DFT results

Compound, Theory, Result
"film of ScS (100) (Fm-3m) on TmIn3 (110) (Pm-3m), fit 2", r²SCAN+rVV10, work per unit area to separate the interface into two free surfaces 1.20 J/m^2; shortest distance across the interface 2.67 Å; interfacial contact potential -0.744 eV
TiGe2–GaP (001) interface, r2SCAN meta-GGA, interfacial energy 0.892 J/m^2